Simulation summary

wurtzite CoO(0001) with 5.7 bridging OH per nm² (a model of cobalt's native oxide), reaction O-H* + MoOF4 → O-MoF4(OH)*, 1.40 nm² cell by rev-vdW-DF2//r2SCAN+rVV10 (remark: not checked against measurements; its electronic state is in doubt; other bonds change too; this method nearly closes the oxide's gap) → reaction energy to the adsorbed products relative to the separated reactants (annealed surface) -1.51 eV
bare Cu(111) surface, reaction Hf(OiPr)4 → C12H27HfO4* + H* (by C-H scission; Hf(OiPr)4 = tetraisopropoxohafnium) at a full inhibitor layer of aniline (bound by aniline → C6H6N* + ½ H2; 5.4 per nm²), 1.48 nm² cell by r2SCAN+rVV10 (remark: a surface atom is drawn up, over an unknown barrier; an unconfirmed saddle; the inhibitors move aside, over an unknown barrier) → q_B(reacting C, TS) from Bader charge analysis 0.84 e, q_B(reacting H, TS) from Bader charge analysis -0.48 e